Calculated properties

We ran HSE06 on B_Si in 4H-carborundum in P63mc, no. 186 (4H polytype, charge 0, spin 1/2, on the hexagonal site of Si, about Cs symmetry, nucleus: C with 4 Si at 1.88 to 1.89 Å, 2.96 Å from the atom with the most spin) and found that its isotropic ¹³C hyperfine coupling a is 11.5 MHz, its axial ¹³C hyperfine coupling b (A∥ = a + 2b) is 4.42 MHz, its net spin on the atom (in its Voronoi cell) is 0.040 electrons, its net s spin on the atom (in its PAW sphere) is 0.002 electrons and its net p spin on the atom (in its PAW sphere) is 0.023 electrons.